First-principles data

Task: estimate the DFT-r2SCAN result for Co_Ni in intermetallic Pt₃Ni (Pmmm, orthorhombic) (sublattice concentration 1/8).
Answer: density of states N(E) averaged over approximately EF ± 0.4 eV 1.133 states/eV per atom, spin polarisation near the Fermi level -31.34 %, net μ_spin per cell 17.48 μB and largest single-site spin moment (m_max) 2.214 μB

Q: What does DFT-r2SCAN give for P_As in lanthanum bismuth arsenide (La₄BiAs₂) (P2₁/m, monoclinic) (sublattice concentration 1/8)?
A: The density of states N(E) averaged over approximately EF ± 0.4 eV is 0.742 states/eV per atom.

Q: What does DFT-HSE06 give for Fe_Ni (16-fold site) in intermetallic TaNi₅ (F4̄3m, cubic) (sublattice concentration 1/20)?
A: The density of states N(E) averaged over approximately EF ± 0.4 eV is 0.439 states/eV per atom, the spin polarisation near the Fermi level is -18.74 %, the net μ_spin per cell is 12.25 μB and the largest single-site spin moment (m_max) is 3.499 μB.

Q: What does HSEsol give for NbSnS₂Se₂ (C2/m, monoclinic)?
A: The density of states N(E) averaged over approximately EF ± 0.4 eV is 0.263 states/eV per atom.

Q: What does DFT-PBEsol give for neutral V_Ni in intermetallic Fe₄Co₂PtNi (P4/mmm, tetragonal) (32 atoms per supercell)?
A: The density of states N(E) averaged over approximately EF ± 0.4 eV is 1.187 states/eV per atom, the spin polarisation near the Fermi level is -29.96 %, the net μ_spin per cell is 57.56 μB and the largest single-site spin moment (m_max) is 2.685 μB.

Task: estimate the DFT-PBEsol result for La4InCl5 (P-1).
Answer: density of states N(E) averaged over approximately EF ± 0.4 eV 0.534 states/eV per atom

Task: estimate the TASK result for Ga_In (next to 3 Ag and 9 In) in intermetallic Ag₃In₄Sn (P3m1, trigonal) (sublattice concentration 1/16) (remark: doubtful).
Answer: density of states N(E) averaged over approximately EF ± 0.4 eV 0.329 states/eV per atom

Q: What does EV93 give for Pb_Ga in intermetallic Co₃GaAl₃ (R3̄m, rhombohedral) (sublattice concentration 1/4)?
A: The density of states N(E) averaged over approximately EF ± 0.4 eV is 0.502 states/eV per atom, the spin polarisation near the Fermi level is 11.16 %, the net μ_spin per cell is 3.549 μB and the largest single-site spin moment (m_max) is 0.411 μB.

Q: What does optB88-vdW give for intermetallic Rh₂NiGa₃ (P4/mmm, tetragonal)?
A: The density of states N(E) averaged over approximately EF ± 0.4 eV is 0.464 states/eV per atom.

Task: estimate the optPBE-vdW result for Mn2PtNi3 (P2/m).
Answer: density of states N(E) averaged over approximately EF ± 0.4 eV 1.005 states/eV per atom, spin polarisation near the Fermi level 27.30 % and largest single-site spin moment (m_max) 3.390 μB

Task: estimate the rVV10 result for hafnium zirconium niobium sulfide (Hf₂Zr₂NbS₁₀) (P3m1, trigonal).
Answer: density of states N(E) averaged over approximately EF ± 0.4 eV 0.236 states/eV per atom

Q: What does optB88-vdW give for W_Ir (site 1 of 2) in intermetallic TaIr (Pmma, orthorhombic) (16.7% W-doped)?
A: The density of states N(E) averaged over approximately EF ± 0.4 eV is 0.739 states/eV per atom.